Computed values

PBEsol ΔSCF on r²SCAN geometries gives a complex of a Nb dopant on a Zr site and a Cl dopant on an O site in monoclinic ZrO₂ (P2₁/c, #14) (charge -2, on the O site with 3 Zr at 2.05 to 2.16 Å, atom: Cl with 3 Zr at 2.45 to 3.27 Å, 1 Nb at 2.46 Å and 8 O at 2.67 to 3.14 Å, part of the defect) (remark: such values missed their lab check, which had only other elements) a Cl 2p core-level binding energy shift relative to substitutional Cl on the O site in charge state +1 of -0.86 eV. HSE06 ΔSCF on r²SCAN geometries predicts that a complex of a Zn vacancy and a Cl dopant on a Se site in ZnSe (charge -1, atom: Cl with 3 Zn at 2.47 to 2.48 Å, part of the defect) (remark: such values missed their lab check, which had only other elements) has a Cl 2p core-level binding energy shift relative to substitutional Cl on the Se site in charge state +1 of -0.82 eV.